Calculated properties

At the r2SCAN level, orthorhombic YAg2Sb2 [Cmcm, No. 63] shows an average QTAIM atomic volume of Y of 16.6 Å³, an average QTAIM atomic volume of Ag of 19.1 Å³ and an average QTAIM atomic volume of Sb of 30.4 Å³. At the r2SCAN level, orthorhombic LaCu2AsN [Cmcm, No. 63] shows an average QTAIM atomic volume of La of 19.4 Å³, an average QTAIM atomic volume of Cu of 12.5 Å³, an average QTAIM atomic volume of As of 20.6 Å³ and an average QTAIM atomic volume of N of 13.2 Å³. At the r2SCAN level, orthorhombic V3Rh3Pt2 [Pmmm, No. 47] shows an average QTAIM atomic volume of V of 9.6 Å³, an average QTAIM atomic volume of Rh of 15.3 Å³ and an average QTAIM atomic volume of Pt of 18.2 Å³. At the r2SCAN level, monoclinic ordered ScPtGa1.5Al0.5 [Cm, No. 8] shows an average QTAIM atomic volume of Sc of 11.4 Å³, an average QTAIM atomic volume of Pt of 26.9 Å³, an average QTAIM atomic volume of Ga of 16.8 Å³ and an average QTAIM atomic volume of Al of 8.7 Å³.